DFT results

Cs₂PdBi₂ (Cmcm, orthorhombic) by r2SCAN+rVV10 (remark: without LO-TO splitting) → top optical phonon 194 cm⁻¹